Simulation summary

Crystal  System  Functional  Intensity-weighted band centre (harmonic) [1/cm]
fully passivated Si(100)-2×1 with one NH$_{2}$ on each dimer atom along one side of the row and one H on each along the other  band of the symmetric N-H stretch of NH2 bonded to Si (4 modes per cell) at the reacting site before the step N-H* + MoO2Cl2 → N-MoO2Cl* + HCl, 1.2 nm² cell  rev-vdW-DF2  3367